bare amorphous HfO<sub>2</sub> surface, reaction Ru(tmm)(CO)3 → Ru(tmm)(CO)2* + CO (Ru(tmm)(CO)3 = tricarbonyl(trimethylenemethane)ruthenium), 1.19 nm² supercell, gas pressure 10 Pa / transition-state theory on rev-vdW-DF2//r2SCAN+rVV10 (remark: this method missed its lab check on sticking probabilities; one patch of a glass that a learned potential made; the adsorbed molecule has a nearly broken bond) / k<sub>B</sub> T² d ln k/dT for the reaction from the adsorbed state at 250 °C: 1.27 eV / log10 k<sub>fwd</sub> (k<sub>fwd</sub> in s⁻¹, adsorbed reactant) at 250 °C: 1.4
amorphous SiO2 with 4.1 OH per nm², reaction O-H* + Mn(iPr-amd)2 → O-Mn(iPr-amd)* + HiPr-amd (Mn(iPr-amd)2 = bis(N,N'-diisopropylacetamidinato)manganese) at a full inhibitor layer of (dimethylamino)trimethylsilane (bound by SiMe3(NMe2) + H* → SiC3H9* + C2H7N; 2.8 per nm²), 1.45 nm² cell, gas at 10 Pa / transition-state theory on r2SCAN+rVV10 (remark: not checked against measurements; a higher saddle may lie on the way; one patch of a glass that a learned potential made; the slab has a lower form; with estimated vibrations) / k<sub>B</sub> T² d ln k/dT for the reaction from the adsorbed state at 250 °C: 2.98 eV / lg(A/s⁻¹) for the forward reaction of the adsorbed reactant, T = 250 °C: 9.3 / log10 k<sub>fwd</sub> (k<sub>fwd</sub> in s⁻¹, adsorbed reactant) at 250 °C: -19.4 / log10 of the backward rate constant (s⁻¹) at 250 °C: 0.9 / log10 of the reaction probability at 250 °C: -32.2
Cu(111) (clean surface), reaction Ru(EtCp)(dmpd) → C14H19Ru* + H* (by C-H scission; Ru(EtCp)(dmpd) = (2,4-dimethylpentadienyl)(ethylcyclopentadienyl)ruthenium) at a full inhibitor layer of acetylacetone (enol) (bound by Hacac → C5H7O2* + ½ H2; 2.7 per nm²), less one molecule per cell,, 1.48 nm² supercell, gas pressure 10 Pa / transition-state theory on r2SCAN+rVV10 (remark: not checked against measurements; the inhibitors move aside, over an unknown barrier; with estimated vibrations) / k<sub>B</sub> T² d ln k/dT for the reaction from the adsorbed state at 250 °C: 1.32 eV / lg(A/s⁻¹) for the forward reaction of the adsorbed reactant, T = 250 °C: 14.1 / log10 k<sub>fwd</sub> (k<sub>fwd</sub> in s⁻¹, adsorbed reactant) at 250 °C: 1.4 / log10 of the backward rate constant (s⁻¹) at 250 °C: 4.6 / log10 of the reaction probability at 250 °C: -7.6